DFT results

| Compound | System | Method | Remark | Quadrupole coupling C_Q of ¹⁷O [MHz] | Field-gradient asymmetry η |
|---|---|---|---|---|---|
| am-InGaZnO4 | O atom (bonded to 1 Ga and 3 Zn; 2.87 Å from the defect) at an O vacancy holding two H (charge 0; as two H on metals; the missing O was bonded to 1 In, 1 Ga and 1 Zn; nearest metals Ga at 1.8 Å, Zn at 2.2 Å, In at 2.3 Å, Zn at 2.8 Å and Ga at 3.6 Å) | DFT (r2SCAN) | such values missed their lab check; a learned potential made the glass; includes a lasting rearrangement of the glass | -2.50 | 0.55 |